Q: What does HSEsol give for B20 CoSi in P213 (-4.5% biaxial strain in the (001) plane)?
A: The theoretical bandgap is 0.00 eV.

Task: estimate the HSE06 hybrid DFT result for ZrPdSn in F-43m (-0.75% biaxial strain in the (111) plane).
Answer: theoretical bandgap 0.63 eV